crystal & space group & system & functional & remark & result \\
\hline
Al5GaN6 & P31m & neutral N interstitial, 36-atom cell & GGA-PBEsol & - & largest host-atom relaxation distance 0.659 Å \\
PbSiC2 & P3m1 & (11-20) surface, 3.4 Å film & GGA-PBE & - & average nearest-neighbor distance 1.874 Å; vertical distance between the film's topmost and bottommost nuclei 1.734 Å; shortest interatomic distance 1.770 Å \\
rhombohedral YSc3O6 & #146 & neutral Y_Sc (site 3 of 3), 40-atom cell & GGA-PBEsol & - & calculated maximum gap around the Fermi energy 4.242 eV; calculated energy gap between occupied and unoccupied states 4.242 eV \\
mixed-valence perovskite CsAuCl3 & - & neutral O_i, 30-atom cell & GGA-PBEsol & - & largest host-atom relaxation distance 1.087 Å \\
AlB5N3P3 & Cm & neutral N-on-P antisite (site 2 of 3), 36-atom cell, from the pure elements & r2SCAN+D3(BJ) & doubtful: it includes the strain energy of another functional's geometry & formation enthalpy -0.8 eV \\
trigonal BeZn3S4 & #156 & Cl_S (site 2 of 4), 1 in 16 & DFT-LDA & doubtful: it includes the strain energy of another functional's geometry & ΔE_sub 1.5 eV \\
hexagonal TiNbN2 & #187 & (11-20) slab, 5.9 Å film & GGA-PBE & - & work function φ 4.0 eV \\
trigonal Mg2CdO3 & #164 & (10-10) slab, 7.9 Å film & DFT-LDA & - & average nearest-neighbor distance 1.980 Å; vertical distance between the film's topmost and bottommost nuclei 6.841 Å; shortest interatomic distance 1.877 Å \\
Ge2BiSbTe5 & Cm & - & GGA-PBEsol & - & lattice parameter along the a axis 13.42 Å; b-axis lattice constant 6.066 Å; c-axis lattice parameter 9.503 Å \\
1T-hafnium(IV) selenide & - & Zr_Hf, 1 in 9 & PBE+D3(BJ) & - & lattice parameter along the a axis 3.720 Å; c-axis lattice parameter 6.079 Å; average bond length at the dopant site (6 nearest neighbors) 2.683 Å; relative variation of the volume per atom -0.041 % \\
orthorhombic Al3InPAs2Sb & #38 & neutral In_Al (next to 2 As, 2 P and 2 Sb), 32-atom cell, from the pure elements & r2SCAN+D4 & doubtful: it includes the strain energy of another functional's geometry & formation enthalpy 0.6 eV \\
Hf2TaNbSe8 & - & 2D sheet & MS2 & - & density of states within about 0.4 eV of the Fermi energy 0.404 states/eV per atom \\
NaZnSb & P4/nmm & - & r2SCAN+D3(BJ) & - & calculated band gap Eg 0.0 eV \\
NiAs-type SnCu & P63/mmc & (10-10) surface, 14.6 Å film & DFT-LDA & doubtful: it includes the strain energy of another functional's geometry & surface energy per unit area 1.1 J m-2 \\
cotunnite-type calcium dihydride & #62 & neutral V_H (11-fold site), 24-atom cell & PW91 & doubtful & calculated maximum gap around the Fermi energy 1.861 eV; calculated energy gap between occupied and unoccupied states 0.637 eV \\
wurtzite cadmium(II) telluride & #186 & (11-20) slab, 9.2 Å film & GGA-PBEsol & - & average nearest-neighbor distance 2.760 Å; vertical distance between the film's topmost and bottommost nuclei 7.299 Å; shortest interatomic distance 2.742 Å \\